Relaxed structures from a DFT study of the etch step O3(g) → O (on 1 Ti) + O2 (on 2 Ti) (O3 breaking its O-O bond) on bare TiN(100)

They can include metastable forms and reference structures, such as a clean host or a free molecule. Learned potentials proposed many of the starting structures, and made any amorphous part.

A slab (N52O3Ti52), relaxed in r2SCAN+rVV10 with the first 52 atoms held:
107
Lattice="10.77 0 0 0 10.77 0 0 0 25" pbc="T T F"
N 0 0 6
Ti 2.071 0.414 6
N 4.142 0.828 6
Ti 6.213 1.243 6
N 8.285 1.657 6
Ti 10.356 2.071 6
N 1.657 2.485 6
Ti 3.728 2.9 6
N 5.799 3.314 6
Ti 7.87 3.728 6
N 9.941 4.142 6
Ti 1.243 4.557 6
N 3.314 4.971 6
Ti 5.385 5.385 6
N 7.456 5.799 6
Ti 9.527 6.213 6
N 0.828 6.628 6
Ti 2.9 7.042 6
N 4.971 7.456 6
Ti 7.042 7.87 6
N 9.113 8.285 6
Ti 0.414 8.699 6
N 2.485 9.113 6
Ti 4.557 9.527 6
N 6.628 9.941 6
Ti 8.699 10.356 6
Ti 0 0 8.112
N 2.071 0.414 8.112
Ti 4.142 0.828 8.112
N 6.213 1.243 8.112
Ti 8.285 1.657 8.112
N 10.356 2.071 8.112
Ti 1.657 2.485 8.112
N 3.728 2.9 8.112
Ti 5.799 3.314 8.112
N 7.87 3.728 8.112
Ti 9.941 4.142 8.112
N 1.243 4.557 8.112
Ti 3.314 4.971 8.112
N 5.385 5.385 8.112
Ti 7.456 5.799 8.112
N 9.527 6.213 8.112
Ti 0.828 6.628 8.112
N 2.9 7.042 8.112
Ti 4.971 7.456 8.112
N 7.042 7.87 8.112
Ti 9.113 8.285 8.112
N 0.414 8.699 8.112
Ti 2.485 9.113 8.112
N 4.557 9.527 8.112
Ti 6.628 9.941 8.112
N 8.699 10.356 8.112
Ti 2.078 0.411 10.228
N 4.146 0.827 10.245
Ti 6.22 1.217 10.229
N 8.286 1.654 10.242
Ti 10.356 2.065 10.23
N 1.658 2.484 10.24
Ti 3.731 2.9 10.23
N 5.802 3.31 10.243
Ti 7.869 3.73 10.225
N 9.94 4.146 10.243
Ti 1.242 4.556 10.231
N 3.314 4.973 10.24
Ti 5.387 5.39 10.23
N 7.455 5.806 10.244
Ti 9.521 6.236 10.223
N 0.824 6.629 10.244
Ti 2.893 7.045 10.229
N 4.975 7.459 10.244
Ti 7.065 7.902 10.23
Ti 0.384 8.695 10.226
N 2.485 9.113 10.246
Ti 4.585 9.531 10.222
Ti 8.681 10.329 10.22
N 10.768 10.768 10.243
N 9.114 8.284 10.267
N 6.627 9.943 10.268
Ti 0.006 0.003 12.234
Ti 4.149 0.822 12.241
Ti 8.285 1.664 12.235
Ti 1.659 2.483 12.238
Ti 5.801 3.32 12.236
Ti 9.941 4.134 12.235
Ti 3.314 4.974 12.238
Ti 7.456 5.794 12.236
Ti 0.822 6.632 12.24
Ti 4.966 7.456 12.236
Ti 2.482 9.112 12.234
N 7.025 7.845 12.305
N 8.719 10.385 12.29
N 2.077 0.415 12.386
N 6.216 1.25 12.381
N 10.36 2.073 12.388
N 3.73 2.9 12.387
N 7.871 3.729 12.386
N 1.242 4.557 12.387
N 5.383 5.384 12.387
N 9.528 6.202 12.357
N 2.896 7.043 12.387
N 0.42 8.704 12.381
N 4.546 9.523 12.357
Ti 9.101 8.295 12.517
Ti 6.644 9.935 12.517
O 8.829 8.412 14.374
O 6.855 9.724 14.374
O 7.567 8.656 14.999
